Simulation summary

According to rev-vdW-DF2, CH₂C(O)CHC(CH₂)O on N-precovered Rh(111) (4.0 N/nm²) (in-plane cell area 1.01 nm²) has a shortest C–Rh bond length between adsorbate and surface of 2.13 Å, a shortest O–Rh bond length between adsorbate and surface of 2.05 Å, a longest C-C bond length in the adsorbate of 1.47 Å and a longest C-O bond length in the adsorbate of 1.32 Å.
According to rev-vdW-DF2, CNH adsorbed on the Al/Rh-terminated RhAl(110) surface has a shortest C–Rh bond length between adsorbate and surface of 1.89 Å, a length of the C–N bond in the adsorbed state of 1.19 Å and a length of the N–H bond in the adsorbed state of 1.01 Å.